DFT results

GaAl₃Sb₄ (112̄0) surface (R3m, #160), 10.9 Å slab by PET-OMat-S (machine-learned potential) → surface energy 0.5 J/m2
WMo₂ (101̄0) surface (P3̄m1, #164), 15.3 Å slab by EAM (force field) → surface energy 2.6 J/m2
Pb₂SSe (100) surface (P4/nmm, #129), 4.3 Å slab by PBEsol → surface energy 0.2 J/m2
L12 Fe₃Pd (111) surface, 6.4 Å slab by MEAM (force field) → surface energy 2.0 J/m2
InSb-I (110) surface, 11.5 Å slab by rev-vdW-DF2 (remark: doubtful: it includes the strain energy of another functional's geometry) → surface energy 0.5 J/m2
CaMg (R-3m), (11-20) surface, 11.1 Å film by AM05 → surface energy 0.7 J/m2
TaW (100) surface (Cmmm, #65), 9.6 Å slab by PET-OMat-S (machine-learned potential) → surface energy 3.3 J/m2
Rh (111) surface (Fm3̄m, #225), 8.7 Å slab by MACE-MPA-0 (machine-learned potential) → surface energy 2.0 J/m2
InGa₃AlP₅ (112̄0) surface (R3m, #160), 5.9 Å slab by PBEsol → surface energy 0.9 J/m2
L12 Zr₃Al (111) surface, 10.1 Å slab by PET-OMAD-S (machine-learned potential) → surface energy 1.7 J/m2
FeB-type TiSi (Pnma), (001) surface, 9.9 Å film by PBE (remark: doubtful: it includes the strain energy of another functional's geometry) → surface energy 2.4 J/m2
Ge3C (P-6m2), (11-20) surface, 5.4 Å film by r2SCAN (remark: doubtful: it includes the strain energy of another functional's geometry) → surface energy 0.3 J/m2